compound  space group  case  theory  remark  result
NiGe2  Cmce  -  GGA-PBEsol  -  near-Fermi-level density of states (DOS, window half-width ≈ 0.4 eV) 0.369 states/eV per atom
Ni2Co4Fe3Si3  P-3m1, #164  +2% biaxial (0001) strain at constant perpendicular cell length  GGA-PBE  -  near-Fermi-level density of states (DOS, window half-width ≈ 0.4 eV) 0.863 states/eV per atom; spin polarisation of the electronic states near the Fermi level -50.34 %; maximum local spin moment 2.835 μ_B; energy relative to the unstrained structure 10.97 meV per atom; mean in-plane stress σ∥ (positive = tensile) 7.592 GPa
Hf2Al4C5  R-3m, #166  -  GGA-PBEsol  -  near-Fermi-level density of states (DOS, window half-width ≈ 0.4 eV) 0.151 states/eV per atom
NbSiC2  P3m1, #156  -  MS2  -  near-Fermi-level density of states (DOS, window half-width ≈ 0.4 eV) 0.395 states/eV per atom
Ni5Pt3CoFe3  Pmmm, #47  -  WC  -  near-Fermi-level density of states (DOS, window half-width ≈ 0.4 eV) 0.897 states/eV per atom; spin polarisation of the electronic states near the Fermi level -48.18 %; maximum local spin moment 2.946 μ_B
Fe3LaBa2O9  P-3m1, #164  -  LDA  -  near-Fermi-level density of states (DOS, window half-width ≈ 0.4 eV) 0.340 states/eV per atom; spin polarisation of the electronic states near the Fermi level -48.77 %; maximum local spin moment 2.588 μ_B
V5ZrCN5  P3m1, #156  -  GGA-PBE  -  near-Fermi-level density of states (DOS, window half-width ≈ 0.4 eV) 0.463 states/eV per atom
Mn3CoLi2O8  R-3m, #166  uniaxial [11-20] strain of +3%  GGA-PBE  doubtful  near-Fermi-level density of states (DOS, window half-width ≈ 0.4 eV) 0.277 states/eV per atom; spin polarisation of the electronic states near the Fermi level -91.06 %